Compound  Symmetry  Case  Functional  Remark  Result
α-quartz SiO2  -  +3% biaxial strain in the (0001) plane  PBEsol  -  E_strained − E_unstrained 4.056 meV/atom; average in-plane stress (σxx + σyy)/2 (tensile > 0) 1.954 GPa
InAl2NAs2  I-4m2, #119  +2% biaxial strain in the (001) plane, other dimensions held  PBE  -  E_strained − E_unstrained 9.267 meV/atom; average in-plane stress (σxx + σyy)/2 (tensile > 0) 3.597 GPa
rock-salt LaS  Fm-3m, #225  -1.6% biaxial strain in the (001) plane  PET-OMat-S (machine-learned potential)  -  E_strained − E_unstrained 8.440 meV/atom; average in-plane stress (σxx + σyy)/2 (tensile > 0) -3.495 GPa
wurtzite InN  P63mc, #186  -1.2% biaxial strain in the (0001) plane  TPSS  -  E_strained − E_unstrained 3.818 meV/atom; average in-plane stress (σxx + σyy)/2 (tensile > 0) -2.869 GPa
calcite CaCO3  R-3c  +3% uniaxial strain along [0001]  PET-OMAD-S (machine-learned potential)  -  E_strained − E_unstrained 1.903 meV/atom; axial stress under uniaxial loading (tensile positive) 1.698 GPa
BeTe  F-43m  +1.2% biaxial strain in the (110) plane  PBE+D4  -  E_strained − E_unstrained 2.686 meV/atom; average in-plane stress (σxx + σyy)/2 (tensile > 0) 1.636 GPa
SrGaSnH  P3m1  +1.6% biaxial strain in the (0001) plane  r2SCAN  -  E_strained − E_unstrained 4.358 meV/atom; average in-plane stress (σxx + σyy)/2 (tensile > 0) 1.990 GPa
zinc-blende BeSe  F-43m, #216  -0.75% biaxial strain in the (001) plane  PET-MAD-S 1.6 (machine-learned potential)  -  E_strained − E_unstrained 0.807 meV/atom; average in-plane stress (σxx + σyy)/2 (tensile > 0) -1.045 GPa
zinc-blende BP  F-43m  +2.4% biaxial strain in the (001) plane, other dimensions held  PET-OMat-S (machine-learned potential)  -  E_strained − E_unstrained 15.21 meV/atom; average in-plane stress (σxx + σyy)/2 (tensile > 0) 8.301 GPa
cubic KTaO3  -  -4.5% uniaxial strain along [001], other dimensions held  PBEsol  -  E_strained − E_unstrained 43.86 meV/atom; axial stress under uniaxial loading (tensile positive) -26.20 GPa
bcc W  -  -3% biaxial strain in the (001) plane, other dimensions held  GFN1-xTB (tight binding)  -  E_strained − E_unstrained 68.69 meV/atom; average in-plane stress (σxx + σyy)/2 (tensile > 0) -23.53 GPa
hcp Ag  P63/mmc, #194  +2% uniaxial strain along [1-100]  EAM (force field)  -  E_strained − E_unstrained 2.094 meV/atom; axial stress under uniaxial loading (tensile positive) 1.949 GPa
zinc-blende Si0.5Ge0.5  -  -1.6% biaxial strain in the (001) plane  r2SCAN  -  E_strained − E_unstrained 5.924 meV/atom; average in-plane stress (σxx + σyy)/2 (tensile > 0) -2.802 GPa
Li  Fm-3m  +2.4% biaxial strain in the (110) plane  r2SCAN  doubtful  E_strained − E_unstrained 1.412 meV/atom
ordered Sc0.5Al0.5N  P-4m2, #115  -2.4% biaxial strain in the (001) plane, other dimensions held  PET-MAD-S 1.6+D3(BJ) (machine-learned potential)  -  E_strained − E_unstrained 16.90 meV/atom; average in-plane stress (σxx + σyy)/2 (tensile > 0) -9.710 GPa
BN  F-43m, #216  -1.5% uniaxial strain along [110]  PBEsol  -  E_strained − E_unstrained 3.898 meV/atom; axial stress under uniaxial loading (tensile positive) -14.17 GPa
HgF2  Fm-3m  -0.8% uniaxial strain along [111]  r2SCAN  -  E_strained − E_unstrained 0.093 meV/atom; axial stress under uniaxial loading (tensile positive) -0.287 GPa
MgGeN2  P3m1, #156  -0.8% biaxial strain in the (0001) plane  WC  -  E_strained − E_unstrained 1.823 meV/atom; average in-plane stress (σxx + σyy)/2 (tensile > 0) -2.642 GPa
HfSiC2  P3m1  +3% uniaxial strain along [1-100]  PET-OMat-S (machine-learned potential)  -  E_strained − E_unstrained 6.421 meV/atom; axial stress under uniaxial loading (tensile positive) 5.291 GPa
L12 PtCu3  -  +2.4% uniaxial strain along [001]  PET-OMat-S (machine-learned potential)  -  E_strained − E_unstrained 2.424 meV/atom; axial stress under uniaxial loading (tensile positive) 2.551 GPa
ordered Sn0.5Ge0.25Si0.25  P-4m2, #115  +3% uniaxial strain along [001]  GFN1-xTB (tight binding)  -  E_strained − E_unstrained 3.285 meV/atom; axial stress under uniaxial loading (tensile positive) 1.292 GPa
wurtzite ZnS  P63mc  +1% uniaxial strain along [0001]  PW91  -  E_strained − E_unstrained 0.698 meV/atom; axial stress under uniaxial loading (tensile positive) 1.122 GPa
α-Ge  -  +1.5% biaxial strain in the (001) plane, other dimensions held  PBEsol  -  E_strained − E_unstrained 4.574 meV/atom; average in-plane stress (σxx + σyy)/2 (tensile > 0) 2.198 GPa
B3 ZnO  -  +4.5% biaxial strain in the (111) plane  Tersoff (force field)  -  E_strained − E_unstrained 31.63 meV/atom; average in-plane stress (σxx + σyy)/2 (tensile > 0) 8.622 GPa
NaInO2  R-3m  +1% uniaxial strain along [0001]  LDA  -  E_strained − E_unstrained 0.525 meV/atom; axial stress under uniaxial loading (tensile positive) 1.407 GPa
InAlO3  R3m  -1% biaxial strain in the (0001) plane  PET-OMAD-S+D3(BJ) (machine-learned potential)  -  E_strained − E_unstrained 2.460 meV/atom; average in-plane stress (σxx + σyy)/2 (tensile > 0) -3.745 GPa
graphite (C)  P63/mmc  +1.2% biaxial strain in the (0001) plane  r²SCAN+rVV10  -  E_strained − E_unstrained 9.580 meV/atom; average in-plane stress (σxx + σyy)/2 (tensile > 0) 14.58 GPa
CsAu  Pm-3m  +0.8% biaxial strain in the (110) plane  SevenNet-0+D3(BJ) (machine-learned potential)  -  E_strained − E_unstrained 0.405 meV/atom; average in-plane stress (σxx + σyy)/2 (tensile > 0) 0.206 GPa
body-centered cubic Nb  -  -0.75% biaxial strain in the (001) plane  EAM (force field)  -  E_strained − E_unstrained 1.495 meV/atom; average in-plane stress (σxx + σyy)/2 (tensile > 0) -1.799 GPa
InAl2PAs2  P3m1, #156  -2.25% uniaxial strain along [1-100]  GFN1-xTB (tight binding)  -  E_strained − E_unstrained 1.823 meV/atom; axial stress under uniaxial loading (tensile positive) -0.955 GPa
InGaN2  P-4m2  +2.4% uniaxial strain along [001], other dimensions held  PBEsol  -  E_strained − E_unstrained 4.523 meV/atom
InAlPAs  P3m1, #156  +1.5% biaxial strain in the (0001) plane, other dimensions held  GFN1-xTB (tight binding)  -  E_strained − E_unstrained 4.798 meV/atom; average in-plane stress (σxx + σyy)/2 (tensile > 0) 2.122 GPa